formula & symmetry & theory & surface energy per unit area [J/m²] \\
\hline
(100) TiSc3GeAs3 surface & Pm-3m, cubic & r²SCAN+rVV10 & 0.91 \\
(10-14) ThAcN2 surface & R-3m, rhombohedral & DFT-PBE & 0.78 \\